Computed values

formula	symmetry	theory	electronic DOS in a window of about ±0.4 eV centered on the Fermi energy [states/eV per atom]
Ti4In2Sn5Ge	Cm	LAK	0.440